{"formula": "SiC", "sg": "P63mc", "case": "Fe on Si's site at the Si core of the basal 30° Shockley partial, 4H polytype, Burgers vector 1/3⟨1-100⟩, line along ⟨11-20⟩, glide plane (0001), core structure: glide set, with its core atoms paired along the line, one defect per 12.3 Å of line", "xc": "r2SCAN meta-GGA", "distance between Fe and its closest neighboring atom at the core, charge 0 [Å]": 1.90, "net atomic charge of Fe at the dislocation core from Löwdin population analysis, charge state 0 [e]": 1.16, "Hirshfeld moment on the Fe atom at the dislocation core (q = 0) [μB]": 3.21, "lowest-energy site to core center distance (q = 0) [Å]": 0.4, "Voronoi excess volume, before segregation, of its most favourable core site at charge 0 [%]": 11.6}